Simulation summary

[r2SCAN+rVV10] KLi12NaS7 (P-6): magnetic moment = 0.00 μB per atom
[r2SCAN with spin-orbit coupling] CsSe3Ta (Cmc21): valley splitting of the valence edge in r2SCAN = 0.000 meV
[PBEsol] lanthanum monohydride (Fm-3m): volume = 17.3 Å³ per atom
[r2SCAN] CCdO6Re (P-1): static dielectric constant = 5.8
[LDA] PdSeSi (P213): volume = 17.0 Å³ per atom
[r2SCAN] BaIn2P2 (P63/mmc): density = 5.06 g/cm³, energy above competing phases = -14 meV/atom, cohesive energy = 3.49 eV/atom
[r2SCAN, quasi-harmonic to first order] MoP3 (Pnma): mean linear thermal expansion at 300 K by r2SCAN = 6.1 10⁻⁶/K, mean linear thermal expansion from 300 to 1000 K by r2SCAN = 7.1 10⁻⁶/K, mean Grüneisen parameter at 300 K by r2SCAN = 1.21, thermal pressure coefficient at 300 K by r2SCAN = 2.63 MPa/K
[rev-vdW-DF2] In3TaTe4 (I-43m): formation energy = -0.17 eV per atom
[HSE06] AlBiCl4Se (I-4): theoretical least direct gap = 3.43 eV
[r2SCAN] AlInS4Si (I222): formation energy = -0.89 eV per atom
[r2SCAN+rVV10] Y3IrBr3 (P21/m): spin polarisation of the current, negative for the minority spin = 0.0 %, root-mean-square Fermi velocity = 2.54 10⁵ m/s, lowest plasma frequency of any direction = 0.27 eV, resistivity times mean free path = 60.7 10⁻¹⁶ Ω m², resistivity times mean free path, along the best axis = 26.8 10⁻¹⁶ Ω m², highest plasma frequency = 2.24 eV
[r2SCAN] Li4Mg4Si3 (Immm): magnetic moment = 0.00 μB per atom